We ran r2SCAN on Ba₃Ga₃SbSi₂O₁₄ [P321, trigonal] and found that its magnetic moment per atom is 0.0 μB per atom.

We ran PBEsol on ThCo₂H₆ [P6/mmm, hexagonal] (remark: the magnetic order is undecided) and found that its magnetic moment per atom is 0.1 μB per atom.

When Pb4SeBr6 [Imm2] is calculated with r2SCAN+rVV10, the magnetic moment per atom is 0.0 μB per atom.

We ran PBEsol on Mo₂ReAl₂Si₄ [C222, orthorhombic] and found that its magnetic moment per atom is 0.0 μB per atom.

When LiLaSi [P4/nmm, tetragonal] is calculated with rev-vdW-DF2, the magnetic moment per atom is 0.0 μB per atom.

We ran r2SCAN+rVV10 on NaBP2O7 [Cmce] and found that its magnetic moment per atom is 0.0 μB per atom.

We ran r2SCAN on ilmenite-type TiSnO₃ and found that its magnetic moment per atom is 0.0 μB per atom.

When Ti₅Si₃O [P6₃/mcm, hexagonal] is calculated with r2SCAN, the magnetic moment per atom is 0.0 μB per atom.

When Sr₂CuAsS [P6₃/mmc, hexagonal] is calculated with HSE06, the magnetic moment per atom is 0.0 μB per atom.

We ran r2SCAN on TlBiMo2O8 [I222] and found that its magnetic moment per atom is 0.0 μB per atom.

We ran r2SCAN on LaBi₂O₄Cl [P4/mmm, tetragonal] and found that its magnetic moment per atom is 0.0 μB per atom.

When CdAl2O4 [I-4] is calculated with r2SCAN, the magnetic moment per atom is 0.0 μB per atom.